Calculated properties

Crystal & Case & Functional & Remark & Result \\
\hline
hexafluorobutadiene adsorbed on hydroxylated anatase TiO2(001), with 4.7 terminal OH per nm² & coverage 0.78 per nm², intact & HSE06-D3//r²SCAN+rVV10 & not checked against measurements; the real surface's reconstruction is left out & ΔE$_{ads}$ (negative means binding) -0.54 eV \\
amorphous InGaZnO_x (In/Ga/Zn molar ratio 2/1/3) & O atom (neighbours Zn at 1.90 Å (which has 4 O), Zn at 1.99 Å (5 O), In at 2.18 Å (5 O), Ga at 2.19 Å (5 O)), defect-free, quenched sample 2 & r²SCAN ΔSCF & not checked against measurements; a learned potential made the glass & core-electron binding energy shift ΔCEBE of O 1s from the O mean in the defect-free film -0.55 eV \\
polar orthorhombic (Pca21) HfO2 & clamped to the polar phase's (001) plane at -3% biaxial strain, in its own lowest orientation & r²SCAN+rVV10 & not checked against measurements & min(a$_{pc}$, b$_{pc}$, c$_{pc}$) 4.868 Å; b$_{pc}$ (a$_{pc}$ ≤ b$_{pc}$ ≤ c$_{pc}$) 5.074 Å; largest pseudocubic lattice parameter 5.284 Å \\
gas-phase ligand exchange Ru(EtCp)(dmpd) + AlH3 → RuH(EtCp) + AlH2(dmpd) & dmpd: 2,4-dimethylpentadienyl & ωB97M-V//ωB97X-D3(BJ) & not checked against measurements & enthalpy change of the reaction at 298 K 223.1 kJ mol⁻¹; Gibbs free energy change for the reaction at 100 °C and 1 bar 196.5 kJ mol⁻¹; Gibbs free energy change for the reaction at 200 °C and 1 bar 189.3 kJ mol⁻¹; Gibbs free energy change for the reaction at 300 °C and 1 bar 181.9 kJ mol⁻¹; Gibbs free energy change for the reaction at 400 °C and 1 bar 174.6 kJ mol⁻¹ \\